{"compound": "HfSiO4", "space_group": "I41/amd, #141", "system": "(110) slab, film thickness 6.9 Å", "method": "GGA-PBEsol", "electron affinity [eV]": 3.38}
{"compound": "hcp Cd", "space_group": "P63/mmc", "system": "(0001) surface, 7.9 Å film", "method": "GGA-PBE", "remark": "doubtful: the k-mesh, or the interpolation on it, may be too coarse", "near-Fermi-level density of states (DOS, window half-width ≈ 0.2 eV) [states/eV per atom]": 0.386}
{"compound": "Cu2Bi2Al2S3Cl8", "space_group": "P63/m, #176", "system": "antimony-for-bismuth substitution, substitution level 1/4", "method": "PBE+D3(BJ)", "cell parameter a [Å]": 6.533, "c-axis lattice parameter [Å]": 22.90, "⟨d⟩ from the doped site to its 3 NNs [Å]": 2.607, "per-atom volume change ΔV/V0 [%]": -0.580}
{"compound": "KAgCu6O4", "space_group": "R-3m", "method": "GGA-PBEsol", "remark": "doubtful", "orientationally averaged effective hole mass (harmonic average) [m₀]": 0.768}
{"compound": "Au2O3", "space_group": "Fdd2", "system": "(010) surface, 12.8 Å film", "method": "GGA-PBE", "remark": "doubtful: it includes the strain energy of another functional's geometry", "surface energy γ [J/m^2]": 1.11}
{"compound": "zincblende ZnS", "space_group": "F-43m, #216", "system": "phosphorus-for-sulfur substitution, substitution level 1/16", "method": "GGA-PBEsol", "remark": "doubtful", "substitution energy E_sub [eV]": 2.41}
{"compound": "T′-La2CuO4", "system": "(100) slab, film thickness 5.9 Å", "method": "GGA-PBEsol", "workfunction [eV]": 4.33}
{"compound": "TiNiGe", "space_group": "Pnma, #62", "system": "(100) slab, film thickness 9.3 Å", "method": "GGA-PBE", "calculated band gap Eg [eV]": 0.00}